crystal  symmetry  theory  remark  enthalpy of formation [eV atom⁻¹]
pyrite-type GeN$_2$  Pa-3  DFT-LDA  -  -0.16
orthorhombic Au1 Ga1 Se1 Te1  I2$_1$2$_1$2$_1$  DFT-LDA  doubtful: it includes the strain energy of another functional's geometry  -0.17
orthorhombic ordered CSi$_{0.5}$Ge$_{1.5}$  Imm2  HSE06 hybrid DFT  -  0.89
monoclinic Br2 Cl2 Hg1 Na2  C2  DFT-LDA  doubtful: it includes the strain energy of another functional's geometry  -1.35
tetragonal As4 Be1 Si2 Zn1  I-4  r²SCAN+SOC  -  -0.28
orthorhombic Ba2 Ga4 In1 Mg1 Zn2  C222  PBEsol+D3(BJ)  -  -0.40
Ta2RhSi2  P4/mbm  r2SCAN meta-GGA  -  -0.63
rhombohedral As1 Mg2 Pd3  R-3m  r2SCAN meta-GGA  -  -0.59
orthorhombic Hg4 S1 Se2 Te1  Amm2  DFT-LDA  -  -0.17
orthorhombic Cu2 Ga1 Sr2  Immm  r2SCAN meta-GGA  -  -0.20
Mg3BN3  P63/mmc  DFT (PBEsol)  -  -0.90
cubic spinel zinc gallate  -  BEEF-vdW  -  -1.81
tetragonal Ag1 Ir2  I4/mmm  PET-OMAD-S (machine-learned potential)  -  0.23
tetragonal Ag1 Hf1 Zn1 Zr1  P4mm  optB86b-vdW  -  -0.13
tetragonal Ga4 Mg4 N1 P3  I4mm  PET-OMAD-S (machine-learned potential)  -  -0.32
hexagonal Ag1 Au1 Rb2 Te2  P-6m2  PET-MAD-S 1.6+D3(BJ) (machine-learned potential)  -  -0.76